First-principles data

DFT-r2SCAN predicts that nickel monoaluminide (NiAl) [Pm-3m, cubic] (in shear on (110) along [001], other stresses relaxed) (remark: past the first instability in r2SCAN) has a shortest Ni–Al bond length at peak stress among bonds present in the unstrained crystal of 2.35 Å, a length of the longest original Ni–Al bond at the stress maximum of 2.87 Å, a minimum Ni–Ni distance at maximum stress among atoms that are neighbors in the unstrained crystal of 2.74 Å, a length of the longest original Ni–Ni bond at the stress maximum of 3.03 Å, a minimum Al–Al distance at maximum stress among atoms that are neighbors in the unstrained crystal of 2.74 Å and a length of the longest original Al–Al bond at the stress maximum of 3.03 Å.